Simulation summary

- MnAl6Pb2 [P-62m, No. 189]: HISS (remark: doubtful) min. optical phonon freq. at Γ (imag. as negative) 41.03 cm⁻¹
- InGa4PSb4 [I-4]: MACE-MPA-0 (machine-learned potential) min. optical phonon freq. at Γ (imag. as negative) 62.19 cm⁻¹
- GaSnBi2 [Fm-3m]: PBEsol min. optical phonon freq. at Γ (imag. as negative) 64.19 cm⁻¹
- VPd7Ge2 [I4/mmm, No. 139]: MACE-MPA-0 (machine-learned potential) min. optical phonon freq. at Γ (imag. as negative) 73.10 cm⁻¹